Simulation summary

When Au lattice-matched in-plane to an W(110) substrate (3-monolayer film) is calculated with r2SCAN+rVV10, the electron work function is 5.27 eV, the shortest distance between the first layer and substrate W atoms is 2.84 angstrom, the mean Bader charge per first-layer atom is -0.27 e, the abs(m_s) per atom in the topmost layer, Hirshfeld partitioning is 0.00 μ_B and the top-layer d-band center, ε_d − E_F is -3.69 eV.
We ran DFT-r2SCAN on GeTe in R3m (polar rhombohedral structure, in tension along [10-10], other stresses relaxed) (remark: this method missed its lab check; the functionals may not fail in the same way; the crystal gives way abruptly) and found that its ideal strength in tension (first peak of the true stress vs. strain curve) is 1.09 GPa.